{"formula": "amorphous Hf72Mg28 oxide", "xc": "r2SCAN+rVV10", "remark": "a learned potential made the glass", "mass per unit volume [g/cm^3]": 8.164, "modulus of elasticity [GPa]": 142, "⟨CN_cation⟩": 5.94, "mean bond distance [Å]": 2.084, "energy of formation from the elements [eV atom⁻¹]": -3.56}
{"formula": "a-In0.41Sn0.23Zn0.22W0.14O1.715", "xc": "r2SCAN with HSE06's shift", "remark": "a learned potential made the glass", "theoretical E_g (Tauc) [eV]": 3.01, "n at 633 nm": 2.089}
{"formula": "a-SiSrZrAlOxNy (Si:Sr:Zr:Al = 46:27:20:7, O:N = 59:41)", "xc": "r²SCAN", "remark": "a learned potential made the glass", "low-frequency dielectric constant": 12.7}
{"formula": "a-Si0.52La0.22Y0.17Al0.09O1.76", "xc": "r2SCAN+rVV10", "remark": "a learned potential made the glass", "mass per unit volume [g/cm^3]": 3.975, "modulus of elasticity [GPa]": 83.2, "⟨CN_cation⟩": 5.15, "mean bond distance [Å]": 2.059, "energy of formation from the elements [eV atom⁻¹]": -3.34}
{"formula": "a-In0.34Mg0.3Zn0.25Ga0.11O1.225", "xc": "r2SCAN with HSE06's shift", "remark": "a learned potential made the glass", "n at 633 nm": 1.971}
{"formula": "amorphous Ge42As21Te37", "xc": "r2SCAN+rVV10", "remark": "a learned potential made the glass", "mass per unit volume [g/cm^3]": 5.345, "modulus of elasticity [GPa]": 31.5, "CN_avg": 3.06, "mean bond distance [Å]": 2.600, "energy of formation from the elements [eV atom⁻¹]": 0.0805}
{"formula": "a-In0.56Al0.19Zn0.19Ga0.06O1.405", "xc": "r2SCAN+rVV10", "remark": "a learned potential made the glass", "mass per unit volume [g/cm^3]": 5.946, "modulus of elasticity [GPa]": 111, "⟨CN_cation⟩": 5.05, "mean bond distance [Å]": 2.053, "energy of formation from the elements [eV atom⁻¹]": -2.03}
{"formula": "a-Hf0.55Ti0.45O2", "xc": "r2SCAN+rVV10", "remark": "a learned potential made the glass", "mass per unit volume [g/cm^3]": 7.104, "modulus of elasticity [GPa]": 130, "⟨CN_cation⟩": 6.01, "mean bond distance [Å]": 2.032, "energy of formation from the elements [eV atom⁻¹]": -3.54}
{"formula": "a-Ge0.22Te0.66Se0.12", "xc": "r2SCAN with HSE06's shift", "remark": "a learned potential made the glass; this method failed a lab check: Tauc gap, between like materials", "theoretical E_g (Tauc) [eV]": 0.666}
{"formula": "a-Ag0.06Ge0.22Te0.49Se0.23", "xc": "r2SCAN with HSE06's shift", "remark": "a learned potential made the glass; this method failed a lab check: Tauc gap, between like materials", "theoretical E_g (Tauc) [eV]": 0.608}
{"formula": "a-Ge0.12As0.28Te0.456Se0.144", "xc": "r2SCAN+D3", "remark": "a learned potential made the glass", "form. energy [eV atom⁻¹]": 0.0403}
{"formula": "a-Ti0.29Ga0.21Pb0.19Te0.31O1.705", "xc": "r²SCAN", "remark": "a learned potential made the glass", "low-frequency dielectric constant": 19.3}
{"formula": "a-Al0.65Si0.19La0.16O1.595", "xc": "r²SCAN", "remark": "a learned potential made the glass", "low-frequency dielectric constant": 9.96}
{"formula": "a-Si0.43Al0.37Ca0.2O1.615", "xc": "r2SCAN with HSE06's shift", "remark": "a learned potential made the glass", "theoretical E_g (Tauc) [eV]": 6.41, "n at 633 nm": 1.593}
{"formula": "amorphous La55Si24Zr21 oxynitride with 44% N", "xc": "r2SCAN with HSE06's shift", "remark": "a learned potential made the glass", "theoretical E_g (Tauc) [eV]": 3.36, "n at 633 nm": 2.281}
{"formula": "a-Sn0.45Al0.26In0.18Ga0.11O1.725", "xc": "r2SCAN+rVV10", "remark": "a learned potential made the glass", "mass per unit volume [g/cm^3]": 5.842, "modulus of elasticity [GPa]": 131, "⟨CN_cation⟩": 5.43, "mean bond distance [Å]": 2.009, "energy of formation from the elements [eV atom⁻¹]": -2.14}
{"formula": "amorphous Al43Mg23Si18B16 oxynitride with 47% N", "xc": "r2SCAN with HSE06's shift", "remark": "a learned potential made the glass", "theoretical E_g (Tauc) [eV]": 4.73, "n at 633 nm": 1.809}
{"formula": "a-AlSiOxNy (Al:Si = 70:30, O:N = 70:30)", "xc": "r2SCAN with HSE06's shift", "remark": "a learned potential made the glass", "theoretical E_g (Tauc) [eV]": 5.11, "n at 633 nm": 1.776}
{"formula": "a-Al0.71Ti0.29O1.645", "xc": "r2SCAN with HSE06's shift", "remark": "a learned potential made the glass", "theoretical E_g (Tauc) [eV]": 4.28, "n at 633 nm": 1.923}
{"formula": "a-Ga0.08Ge0.18Sb0.16Se0.58", "xc": "r2SCAN with HSE06's shift", "remark": "a learned potential made the glass; this method failed a lab check: Tauc gap, between like materials", "theoretical E_g (Tauc) [eV]": 1.45}
{"formula": "a-Ga0.08In0.07As0.48Se0.37", "xc": "r2SCAN with HSE06's shift", "remark": "a learned potential made the glass; this method failed a lab check: Tauc gap, between like materials", "theoretical E_g (Tauc) [eV]": 1.20}
{"formula": "amorphous Ge38Sn5Se57", "xc": "r2SCAN+rVV10", "remark": "a learned potential made the glass", "mass per unit volume [g/cm^3]": 4.687, "modulus of elasticity [GPa]": 23.2, "CN_avg": 2.81, "mean bond distance [Å]": 2.473, "energy of formation from the elements [eV atom⁻¹]": -0.189}
{"formula": "amorphous Co0.84Ta0.16 alloy", "xc": "r²SCAN", "remark": "a learned potential made the glass", "mass per unit volume [g/cm^3]": 10.89, "CN_avg": 12.5, "mean bond distance [Å]": 2.575, "energy of formation from the elements [eV atom⁻¹]": 0.0650}
{"formula": "a-Ge0.17Sb0.27Te0.5Se0.06", "xc": "r2SCAN with HSE06's shift", "remark": "a learned potential made the glass; this method failed a lab check: Tauc gap, between like materials", "theoretical E_g (Tauc) [eV]": 0.693}